Simulation summary

Within r2SCAN+U, In2AlCrO6 [R3] is found to have a modulus of the chromium nuclear quadrupole coupling e²Qq/h of 0.072 MHz and a position of the highest-frequency peak in the chromium NQR spectrum of 0.036 MHz.
LaNi2AsP [P4/nmm] was studied in r2SCAN, where its mean Bader effective charge QB of La equals 1.56 e, its mean Bader effective charge QB of Ni equals -0.09 e, its mean Bader effective charge QB of As equals -0.46 e and its mean Bader effective charge QB of P equals -0.92 e.
Within r2SCAN, La2Zn2Al [#12] is found to have a mean Bader effective charge QB of La of 1.19 e, a mean Bader effective charge QB of Zn of -1.08 e and a mean Bader effective charge QB of Al of -0.21 e.
Within r2SCAN, ThRhSiH [#129] is found to have an unscreened Drude plasma energy of 3.24 eV, a smallest principal value of unscreened ħω_p of 3.15 eV, a lowest plasmon energy ħω_pl of 16.30 eV, a percentage of solar radiation absorbed by an opaque slab of 50 %, a daylight transmission at 10 nm thickness of 25 % and a width of the hyperbolic frequency range of 0.00 eV.
Fe2Rh3 [#164] was studied in r2SCAN, where its magnetic moment equals 0.0 Bohr magnetons per atom.
Sc3Ru3Ge2Si [#189] was studied in r2SCAN, where its ρλ along the worst axis equals 375 ×10⁻¹⁶ Ω m².
Within r2SCAN+rVV10, LaPrH2Cl4 [#187] is found to have an effective hole mass parallel to the ab plane of 4.1 m0 and a hole effective mass along the c axis of 28 m0.
TlAsCl4 [#14] was studied in r2SCAN+rVV10, where its Cl 3p PDOS per atom integrated over occupied states equals 5.3 and its DOS-weighted average of E − E_VBM over occupied Cl 3p states equals -2.24 eV.
Within GW (G0W0 from r2SCAN), AsO2 [#62] is found to have a theoretical direct band gap of 6.93 eV, a Z(VBM) of 0.79, a quasiparticle weight at the conduction band minimum of 0.82, a theoretical band gap with SOC of 6.72 eV and a theoretical lowest direct bandgap including spin-orbit interaction of 6.92 eV.
SrHgGeS4 [Ama2] was studied in r2SCAN+rVV10, where its DOS-weighted average of E − E_VBM over occupied S 3p states equals -2.25 eV.
Within r2SCAN + SOC, C12H11CuIN3O [#2] is found to have a spin splitting of the valence band of 0.00 meV, a coefficient α of the SOC-induced valence-band spin splitting of 0.00 eV Å, a conduction band spin-splitting energy of 0.00 meV and a k-linear conduction-band spin-splitting coefficient of 0.00 eV Å.
Within r2SCAN, NaLi2PdF8 [#10] is found to have a hole effective density of states (Nv) at 300 K of 5.9e+20 cm⁻³, an energy offset ΔE to the next same-spin valence band of 0.29 eV and an absolute VBM↑–VBM↓ separation of 0.00 eV.
CaPr2B10O19 [C2] was studied in r2SCAN, where its valence-band separation Ev1 − Ev2 equals 0.00 eV.
Within r2SCAN+U+rVV10, C2H20CuLi2N6O22P6 [#2] is found to have a mean Bader effective charge QB of Li of 0.91 e, a mean Bader effective charge QB of Cu of 1.37 e, a mean Bader effective charge QB of C of 1.85 e, a mean Bader effective charge QB of P of 3.87 e, a mean Bader effective charge QB of O of -1.50 e and a mean Bader effective charge QB of N of -1.33 e.
Tl3Tb2YTe6 [#12] was studied in r2SCAN+rVV10, where its effective mass of holes along c* equals 0.16 m0, its hole mass along the a-axis equals 0.27 m0 and its effective mass of holes in the b direction equals 0.27 m0.
LaCe2Rh2Pd2Si4 [#71] was studied in r2SCAN, where its La 5d PDOS per atom integrated over occupied states equals 2.1, its mean energy of the filled lanthanum 5d states measured from the Fermi level equals -2.52 eV, its La 4f PDOS per atom integrated over occupied states equals 0.2, its mean energy of the filled lanthanum 4f states measured from the Fermi level equals -1.74 eV, its Ce 5d PDOS per atom integrated over occupied states equals 2.1 and its mean energy of the filled cerium 5d states measured from the Fermi level equals -2.65 eV.
Within r2SCAN+rVV10, NaCeSeS [#160] is found to have a me* in the ab plane of 4.9 m0 and a conduction-band effective mass along c of 3.3 m0.
TlCuInF6 [#74] was studied in r2SCAN+U, where its magnitude of the Cu spin magnetic moment with spin-orbit coupling equals 0.81 μ_B.
Y8Si11 [#44] was studied in r2SCAN, where its V/N equals 21 Å^3/atom.
Within r2SCAN+rVV10, Ca11GaSb9 [#45] is found to have a V/N of 29 Å^3/atom.
Within r2SCAN+U, CaYV2O6 [Pc] is found to have an effective mass of holes in the b direction of 2.9 m0 and a hole mass along the a-axis of 7.3 m0.
Ca5ZnPb3 [#193] was studied in r2SCAN, where its unscreened Drude plasma energy equals 2.66 eV, its smallest principal value of unscreened ħω_p equals 1.86 eV, its lowest plasmon energy ħω_pl equals 7.67 eV, its plasmonic figure of merit −ε′/ε″ at 633 nm equals 0.03, its percentage of solar radiation absorbed by an opaque slab equals 46 % and its daylight transmission at 10 nm thickness equals 27 %.
Within r2SCAN+rVV10, Ag2CdSiSe4 [#121] is found to have a pressure coefficient of the band gap dE_g/dP of 49.3 meV/GPa, a theoretical dE_g/d ln V of -2.87 eV, a theoretical change in the smallest direct energy gap per unit volumetric strain of -2.42 eV and a bulk modulus (K) of 58.1 GPa.
Within r2SCAN, Y4Se3S [Cmmm] is found to have an imaginary part of the interband dielectric function at 3 eV of 1.9 and an imaginary part of the interband dielectric function at 5 eV of 6.0.